Calculated properties

gaseous SnPhCl3, name: trichloro(phenyl)tin by r2SCAN-D4//ωB97X-D3(BJ) (remark: not checked against measurements) -> vertical ionization energy 9.62 eV, adiabatic ionization energy 9.37 eV, vertical electron affinity 0.47 eV, adiabatic electron affinity 1.99 eV, anion vertical detachment energy 3.25 eV
Al2O3/GaN(0001), O atom (bonded to 3 Al at 1.76 to 1.87 Å; 1.9 Å from the defect's centre; 3.9 Å into the amorphous Al2O3 from the interface at the Ga face (0001) of GaN) at an O vacancy (charge 0; 2.7 Å into the amorphous Al2O3 from the interface at the Ga face (0001) of GaN) in a stack by HSE06 ΔSCF (remark: atoms' shifts narrowly missed their lab check; one small model of the interface; the glass has partly ordered) -> core-level O 1s binding-energy shift (relative to the mean line inside the amorphous Al2O3 without the defect) 0.08 eV